Calculated properties

crystal, space group, case, theory, remark, result
Nb3Co8Zn, P3m1, -, DFT (r2SCAN), -, total magnetic moment per atom 0.89 μ_B/atom
tetragonal Ti3Cu4, "I4/mmm, no. 139", +1.2% (001) biaxial strain, OFR2, -, calculated VBM–CBM gap 0.00 eV
monoclinic FrAuCu2S2, "C2/m, no. 12", -, DFT (r2SCAN), -, bulk modulus B0 16 GPa
cubic HfFe5, "F-43m, no. 216", -2% (001) biaxial strain, DFT (r2SCAN), -, calculated VBM–CBM gap 0.00 eV
Rb2MnF6, P63mc, spins ferromagnetic, r²SCANh, -, largest local magnetic moment (spin contribution) 2.839 Bohr magnetons
monoclinic Ge2SnTe4, "C2/m, no. 12", -0.8% (001) biaxial strain, PET-MAD-S 1.6 (machine-learned potential), -, strain energy Es 0.650 meV atom⁻¹; mean in-plane normal stress in the tension-positive convention -0.426 GPa
orthorhombic BaAu2, "Imma, no. 74", cell parameters taken from BaHg2, SOGGA, -, density of states N(E) averaged over approximately EF ± 0.4 eV 0.344 states/eV per atom
orthorhombic SrGe4Se4S, "Immm, no. 71", -, hybrid DFT (HSE06), -, calculated VBM–CBM gap 0.95 eV
tetragonal CrPt4NiP, "P4/mmm, no. 123", -, DFT (r2SCAN), -, atomic volume 14.4 Å^3/atom
orthorhombic Nb5Ag, "Cmmm, no. 65", -, DFT (r2SCAN), -, density of states N(E) averaged over approximately EF ± 0.2 eV 0.910 states/eV per atom
CaNiGe2, Cmcm, -, MACE-MPA-0 (machine-learned potential), -, atomic volume 18.8 Å^3/atom
monoclinic Pd8Cu3, "C2/m, no. 12", -, DFT (PBEsol), -, density of states N(E) averaged over approximately EF ± 0.4 eV 1.231 states/eV per atom
monoclinic Mg2HgSe2Te, "Cm, no. 8", -, hybrid DFT (HSE06), -, calculated minimum vertical band gap 1.887 eV
orthorhombic Ca3LaS4, "Cmmm, no. 65", -, LAK, -, density of states N(E) averaged over approximately EF ± 0.2 eV 0.259 states/eV per atom
LaCr2Si2, I4/mmm, -0.8% uniaxial strain along [110], DFT (r2SCAN), -, total magnetic moment per atom 0.00 μ_B/atom
monoclinic KRbCd2Sb2Cl12, "C2, no. 5", -, DFT (r2SCAN), doubtful, hole effective mass (harmonic mean over directions) 7.776 m_0
ZrNbFe2P2, Pmn21, -, DFT (r2SCAN), -, unit-cell parameter a 3.653 angstrom; b lattice parameter 6.219 angstrom; c-axis length 6.958 angstrom; density ρ 7.516 g/cm³; mean nearest-neighbor separation 2.370 angstrom; min. Fe–1NN distance 2.225 angstrom
HgZn4S2Te3, Cm, -, LMBJ, -, calculated minimum vertical band gap 1.625 eV
monoclinic Co4Ni3Cu, "P2/m, no. 10", -, PBEsol+DMFT, -, calculated VBM–CBM gap 0.00 eV
BaSrO2, P4/mmm, -, HISS, -, calculated VBM–CBM gap 4.17 eV
tetragonal Cu5Al4, "I4/mmm, no. 139", -3% [100] uniaxial strain, mBEEF, -, density of states N(E) averaged over approximately EF ± 0.2 eV 0.297 states/eV per atom
Ta2IrNi8, C2/m, +1.5% biaxial strain in the (001) plane, DFT (r2SCAN), -, maximum first-shell bond length around nickel 2.691 angstrom; strain perpendicular to the (001) plane -1.481 %
orthorhombic Ir4SiGe, "Pmn21, no. 31", cell parameters taken from Co4SiGe, DFT-LDA, -, density of states N(E) averaged over approximately EF ± 0.4 eV 0.365 states/eV per atom
hexagonal AgHF2, "P63/mmc, no. 194", -, hybrid DFT (HSE06), doubtful: two programs disagree under PBEsol, aggregate shear-wave velocity VS 1.158 km s⁻¹; θD^el 160.0 K